First-principles data

Q: What does DFT (r2SCAN) give for Ca11Re4O24 (space group I41)?
A: The mean Bader effective charge Q_B of Ca is 1.61 e, the mean Bader effective charge Q_B of Re is 2.97 e and the mean Bader effective charge Q_B of O is -1.23 e.

Q: What does r2SCAN+rVV10 give for rhombohedral francium mercury phosphide (Fr4HgP2) (space group R-3m)?
A: The mean Bader effective charge Q_B of Fr is 0.70 e, the mean Bader effective charge Q_B of Hg is -0.30 e and the mean Bader effective charge Q_B of P is -1.24 e.

Task: estimate the DFT (r2SCAN) result for tetragonal intermetallic Ta4WMo (space group P4/mmm).
Answer: mean Bader effective charge Q_B of Ta 0.35 e, mean Bader effective charge Q_B of W -0.79 e and mean Bader effective charge Q_B of Mo -0.61 e

Task: estimate the DFT (r2SCAN) result for Zr2Cr2Si2C (space group C2/m).
Answer: mean Bader effective charge Q_B of Zr 1.65 e, mean Bader effective charge Q_B of Cr 0.49 e, mean Bader effective charge Q_B of Si -1.24 e and mean Bader effective charge Q_B of C -1.80 e

Q: What does DFT (r2SCAN) give for Zr3SnO8 (space group P-43m)?
A: The mean Bader effective charge Q_B of Zr is 2.71 e, the mean Bader effective charge Q_B of Sn is 2.55 e and the mean Bader effective charge Q_B of O is -1.34 e.

Q: What does DFT (r2SCAN) give for tetragonal lanthanum indium antimonide (La6InSb) (space group P4/mmm)?
A: The mean Bader effective charge Q_B of La is 0.59 e, the mean Bader effective charge Q_B of In is -1.77 e and the mean Bader effective charge Q_B of Sb is -1.77 e.

Q: What does DFT (r2SCAN) give for orthorhombic intermetallic Sr3In2Sn2 (space group Immm)?
A: The mean Bader effective charge Q_B of Sr is 1.36 e, the mean Bader effective charge Q_B of In is -0.66 e and the mean Bader effective charge Q_B of Sn is -1.38 e.

Task: estimate the r2SCAN+rVV10 result for monoclinic C14H10Br2Cu2N4 (space group P21/c).
Answer: mean Bader effective charge Q_B of Cu 0.71 e, mean Bader effective charge Q_B of C 0.14 e, mean Bader effective charge Q_B of N -0.76 e, mean Bader effective charge Q_B of H 0.09 e and mean Bader effective charge Q_B of Br -0.63 e

Q: What does DFT (r2SCAN) give for KNbS6 (space group Cc)?
A: The mean Bader effective charge Q_B of K is 0.85 e, the mean Bader effective charge Q_B of Nb is 1.91 e and the mean Bader effective charge Q_B of S is -0.46 e.

Task: estimate the r2SCAN+U result for rhombohedral silver nickel fluoride (AgNiF6) (space group R-3).
Answer: mean Bader effective charge Q_B of Ag 1.60 e, mean Bader effective charge Q_B of Ni 1.76 e and mean Bader effective charge Q_B of F -0.56 e

Q: What does DFT (r2SCAN) give for monoclinic intermetallic Ba2Pd6InSn (space group C2/m)?
A: The mean Bader effective charge Q_B of Ba is 1.34 e, the mean Bader effective charge Q_B of Pd is -0.57 e, the mean Bader effective charge Q_B of In is 0.37 e and the mean Bader effective charge Q_B of Sn is 0.35 e.

Task: estimate the DFT (r2SCAN) result for tetragonal copper gallium selenide (CuGa5Se8) (space group P-42m).
Answer: mean Bader effective charge Q_B of Cu 0.41 e, mean Bader effective charge Q_B of Ga 1.06 e and mean Bader effective charge Q_B of Se -0.71 e

Task: estimate the DFT (r2SCAN) result for monoclinic thallium cobalt rhodium selenide (TlCoRhSe3) (space group P21/m).
Answer: mean Bader effective charge Q_B of Tl 0.59 e, mean Bader effective charge Q_B of Co 0.64 e, mean Bader effective charge Q_B of Rh 0.32 e and mean Bader effective charge Q_B of Se -0.52 e

Task: estimate the r2SCAN+rVV10 result for hexagonal rubidium niobium phosphide (Rb6NbP4) (space group P63mc).
Answer: mean Bader effective charge Q_B of Rb 0.74 e, mean Bader effective charge Q_B of Nb 1.46 e and mean Bader effective charge Q_B of P -1.48 e

Task: estimate the r2SCAN+rVV10 result for Cs8Au4HBr3 (space group R-3m).
Answer: mean Bader effective charge Q_B of Cs 0.80 e, mean Bader effective charge Q_B of Au -0.78 e, mean Bader effective charge Q_B of H -0.77 e and mean Bader effective charge Q_B of Br -0.83 e

Task: estimate the DFT (r2SCAN) result for tetragonal calcium rhodium copper nitride (Ca2RhCuN) (space group P4/mmm).
Answer: mean Bader effective charge Q_B of Ca 1.38 e, mean Bader effective charge Q_B of Rh -0.36 e, mean Bader effective charge Q_B of Cu -1.00 e and mean Bader effective charge Q_B of N -1.39 e